Computed values

At the DFT-HSE06 level, a Ca-on-In substitution (Ca_In) in ordered In0.125Al0.875N [Cm, monoclinic] (an ordered alloy) shows a distance from the Ca atom to its nearest neighbour, N (charge +1) of 2.15 Å, a displacement of the Ca atom from the lattice site (charge +1) of 0.15 Å, a distance from the Ca atom to its nearest neighbour, N (charge 0) of 2.16 Å and a displacement of the Ca atom from the lattice site (charge 0) of 0.13 Å.